First-principles data

Q: What does r²SCAN give for Cl substituting for Ti at the coincidence interface of C54 TiSi2(001) with Si-terminated 3C-SiC(111) (one solute in every 0.59 nm², 3:7 surface cells coincident, 10.7° twist, SiC lattice strained by 1.6% and 1%, axes ordered from a (shortest) to c (longest)) (remark: not checked against measurements; an idealized interface, with no sites tried inside the SiC; the two sides sheared, so it depends on the coverage; the solute relaxes over 1 Å off that site)?
A: The energy of the solute at its most stable segregation site minus that on a substitutional site in bulk TiSi₂ is -3.63 eV.

Task: estimate the r²SCAN result for As substituting for Si at the coincidence interface of C54 TiSi2(001) with Ru(0001) (substituting on the most open Si site, one solute atom per 0.79 nm², matched at 1:3 surface cells, rotated by 29.9°, Ru strained by 2% and 1.4%, with a the shortest axis and c the longest) (remark: not checked against measurements; an idealized interface, with no sites tried inside the Ru).
Answer: E_seg relative to a substitutional site in bulk TiSi₂ (negative if bound) -0.07 eV